Q: What does DFT-r2SCAN give for monoclinic Mg₂HfTa₃N₆ (C2/m)?
A: The ε2 at 0.5 eV excluding the intraband (Drude) term is 8.0, the ε2 at 0.75 eV excluding the intraband (Drude) term is 21, the ε2 at 1 eV excluding the intraband (Drude) term is 30, the ε2 at 1.25 eV excluding the intraband (Drude) term is 22, the ε2 at 1.5 eV excluding the intraband (Drude) term is 21 and the ε2 at 2 eV excluding the intraband (Drude) term is 11.

Task: estimate the DFT-r2SCAN result for tetragonal ScCo₂B₂C (I4/mmm).
Answer: ε2 at 3 eV excluding the intraband (Drude) term 9.9 and ε2 at 5 eV excluding the intraband (Drude) term 7.7

Task: estimate the DFT-r2SCAN result for orthorhombic BaCaPtGa (Amm2).
Answer: ε2 at 3 eV excluding the intraband (Drude) term 5.5 and ε2 at 5 eV excluding the intraband (Drude) term 4.3

Q: What does DFT-r2SCAN give for tetragonal Pt₆GaAl (P4/mmm)?
A: The ε2 at 0.5 eV excluding the intraband (Drude) term is 18, the ε2 at 0.75 eV excluding the intraband (Drude) term is 19, the ε2 at 1 eV excluding the intraband (Drude) term is 24, the ε2 at 1.25 eV excluding the intraband (Drude) term is 27, the ε2 at 1.5 eV excluding the intraband (Drude) term is 26 and the ε2 at 2 eV excluding the intraband (Drude) term is 37.

Task: estimate the DFT-r2SCAN result for Sc3GeSe2 (Immm).
Answer: ε2 at 0.5 eV excluding the intraband (Drude) term 3.3, ε2 at 0.75 eV excluding the intraband (Drude) term 1.9, ε2 at 1 eV excluding the intraband (Drude) term 3.7, ε2 at 1.25 eV excluding the intraband (Drude) term 5.4, ε2 at 1.5 eV excluding the intraband (Drude) term 7.1 and ε2 at 2 eV excluding the intraband (Drude) term 11

Task: estimate the DFT-r2SCAN result for cubic Rh₆SnSb (Fm3̄m).
Answer: ε2 at 3 eV excluding the intraband (Drude) term 19 and ε2 at 5 eV excluding the intraband (Drude) term 7.4

Q: What does DFT-r2SCAN give for rhombohedral Rh₃Zn₂Ge₂ (R3̄m)?
A: The ε2 at 3 eV excluding the intraband (Drude) term is 11 and the ε2 at 5 eV excluding the intraband (Drude) term is 8.2.

Task: estimate the DFT-r2SCAN result for orthorhombic La₃Ga₁₁ (Immm).
Answer: ε2 at 0.5 eV excluding the intraband (Drude) term 108, ε2 at 0.75 eV excluding the intraband (Drude) term 72, ε2 at 1 eV excluding the intraband (Drude) term 55, ε2 at 1.25 eV excluding the intraband (Drude) term 42, ε2 at 1.5 eV excluding the intraband (Drude) term 36 and ε2 at 2 eV excluding the intraband (Drude) term 28